Calculated properties

K₄NaPa₃S₈ in R3̄m, no. 166 by r2SCAN+rVV10 -> μ_Pa 1.02 μ_B
Cr₃AlC₂ in P6₃/mmc, no. 194 by r2SCAN -> μ_Al -0.08 μ_B, μ_C -0.06 μ_B